Computed values

## NaSr2Co8Al8 (P4/mmm)
r2SCAN meta-GGA results
G: 36 GPa
Young's modulus: 84 GPa

## Zn2SnSiN4 (Pna21)
r²SCAN+rVV10 results
G: 89 GPa
Young's modulus: 229 GPa

## Ni6GeSi (P4/mmm)
r2SCAN meta-GGA results
G: 105 GPa
Young's modulus: 273 GPa

## Sc7O3N4 (R3)
r2SCAN meta-GGA results
G: 151 GPa
Young's modulus: 363 GPa

## KTl3Cr2V2Cl10F2 (P1)
r2SCAN meta-GGA results
G: 6 GPa
Young's modulus: 15 GPa

## InAlO3 (P63mc)
r2SCAN meta-GGA results
G: 97 GPa
Young's modulus: 253 GPa

## RbSc19Zr4O4 (P-6m2)
r2SCAN meta-GGA results
G: 46 GPa
Young's modulus: 115 GPa

## ZnMnO2 (R-3m)
r²SCAN+U results
G: 66 GPa
Young's modulus: 176 GPa